ZrSiO4 (space group I41/amd), Nb on Si's site by hybrid DFT (HSE06) (remark: this method missed its lab check on levels) → E_ZPL (hole capture, initial charge 0) 4.76 eV, Franck-Condon shift d_FC for capture of a hole by a center of charge 0 1.13 eV, average vibrational quantum for hole capture by a center of charge 0 85 meV, lower bound on the Huang–Rhys factor S for hole capture in charge state 0 13.3, classical energy barrier for hole capture by multiphonon emission at charge 0 2.90 eV, E_em (radiative h⁺ capture, initial charge 0) 3.62 eV
amorphous InGaZnO4 with a low mass density of 5.53 g cm⁻³, Ga atom (neighbours O at 1.83, 1.85 and 1.87 Å; H at 1.63 Å; nearest metal Ga at 3.10 Å; 1.63 Å from the defect) at an O vacancy holding one H (charge +1; as H on metal; the missing O was bonded to 1 Ga and 2 Zn; nearest metals Ga at 1.7 Å, Zn at 1.8 Å, Zn at 2.4 Å, Zn at 3.3 Å and Zn at 3.4 Å) by LAK on r²SCAN geometries (remark: such values missed their lab check; a learned potential made the glass) → nuclear quadrupole coupling constant C_Q of ⁷¹Ga -10.4 MHz, quadrupolar asymmetry 0.65
one silver atom incorporated in MnP-type RhSi at the silicon lattice site 1.4 Å below the (011) surface terminated by silicon, lattice parameters b < a < c, Ag moves off the lattice site on relaxation by rev-vdW-DF2 → signed vertical distance of Ag above the clean slab's top atoms 0.87 Å, off-centre displacement of the silver atom 2.26 Å, Ag–Si nearest-neighbour distance 2.51 Å, Ag–Rh nearest-neighbour distance 2.68 Å, Ag Bader charge -0.05 e, maximum host-atom displacement 0.22 Å
CH2NH* dissociation into CH2N* and H* on the Si-terminated C49-TiSi2(021) surface (a < c < b) by harmonic transition-state theory on r²SCAN+rVV10//rev-vdW-DF2 (remark: the same calculation in rev-vdW-DF2 missed its lab check on barriers; the surface itself rearranges) → 200 °C forward rate constant, log10(k/s⁻¹) 4.4, 300 °C forward rate constant, log10(k/s⁻¹) 5.9, 400 °C forward rate constant, log10(k/s⁻¹) 7.0
monoclinic HfO2 (space group No. 14), interstitial Mo (Mo_i), overall spin moment 0 μB when the defect charge is 0, 1 μB when it is -1, metastable arrangement when it is 0 by HSE06 + one-dimensional multiphonon theory (remark: a lower electronic state was found; the carrier changes its orbital on the way; from an extrapolated curve; such values missed their lab check badly, and real capture can be far faster) → σ_n (direct multiphonon, 300 K, q = 0) 8.4e-16 cm², σ_n (direct multiphonon, 150 K, q = 0) 4.1e-16 cm², σ_n (direct multiphonon, 450 K, q = 0) 1.1e-15 cm², nonradiative electron capture coefficient at room temperature, direct multiphonon emission, for a center initially in charge state 0 7.9e-09 cm³/s, apparent activation energy for thermally activated electron capture, from σ_n(T) near 300 K, capture at charge 0 0.02 eV
wurtzite GaN with 33.3% In on the cation sublattice, stress-free, Ga32In16N48 SQS supercell, one configuration by r²SCAN+rVV10 → mean Bader charge on Ga atoms 1.66 e, mean Bader charge on In atoms 1.56 e, mean Bader charge on N atoms -1.63 e
Na substituting for B in free-standing single-layer h-BN by hybrid DFT (HSE06) (remark: not checked against measurements) → defect formation energy (DFE) at q = 0 vs. Na(bcc) and B(α) 7.61 eV
clean (110) surface of tungsten, surface W atom (bonded to H and 10 W, and to N and Zr of the adsorbate; level with the adsorbate-free surface's top heavy atom) beside reacted Zr(NMe2)4 (split into C8H23N4Zr (on W) and H (on W)), areal coverage of 0.88 per square nanometer by r²SCAN on r²SCAN+rVV10 geometries (remark: other products may be lower) → Bader charge on W in the ground state 0.13 e, QTAIM charge of W in the presence of the core hole, including the hole's charge -0.44 e